DFT results

At the PET-MAD-S 1.6 (machine-learned potential) level, Y₃ScBiTe₃ [Amm2, #38] shows a maximum phonon frequency at Γ (simulation cell) of 176.4 1/cm and an alloy formation enthalpy from the Cmmm parent compounds Sc₄BiTe₃ and Y₄BiTe₃ of 3.074 meV per atom.